Computed values

Crystal	Space group	System	Theory	Remark	Formation energy E_f [eV]
ordered W₀.₇₅Mo₀.₂₅SeTe	P3m1	neutral Se monovacancy (site 1 of 4), 36-atom simulation cell, with respect to the elemental phases	PET-OMAD-S (machine-learned potential)	doubtful: it includes the strain energy of another functional's geometry	3.6